Simulation summary

PET-OMat-S (machine-learned potential) predicts that a sheet of ZnCoBr4 (remark: doubtful: the cell and its end members may not have kept one structure) has a mixing energy relative to isostructural CoBr2 and ZnBr2 sheets of -0.644 meV per atom.